When ordered In0.5Ga0.5P [P-4m2] (in the unit cell of InGaAs2) is calculated with hybrid DFT (HSE06), the theoretical minimum direct band gap is 1.110 eV. Experiment gives unstrained In0.5Ga0.5P (alloy, F-43m) a band gap of 1.98 eV.
When RbZn4As3 [P4/mmm] (+0.8% uniaxial deformation along [110]) is calculated with rev-vdW-DF2, the strain energy per atom is 0.160 meV atom⁻¹ and the uniaxial stress (tension positive) is 0.291 GPa.
We ran WC on MgS2 [R-3m] and found that its mean atomic volume is 21 Å³ per atom.
We ran DFT (PBEsol) on ordered AlAs0.75P0.25 [P-43m] and found that its E_f is -0.5 eV/atom.
We ran DFT (PBE) on W2Ni3Si [P63/mmc] (-0.5% uniaxial strain along [0001]) and found that its mean atomic volume is 12 Å³ per atom.
When MgSnAs2 [R3m] is calculated with DFT (LDA), the E_f is -0.2 eV/atom.
When ordered Ge0.5Si2.5N4 [I-4] is calculated with GFN1-xTB (tight binding), the conduction-band effective mass is 0.93 m₀.
When Li2Ni3Ga [R-3m] is calculated with PET-OMat-S (machine-learned potential) (remark: without LO-TO splitting), the highest phonon wavenumber at q = 0 (without LO–TO splitting) is 357 cm-1.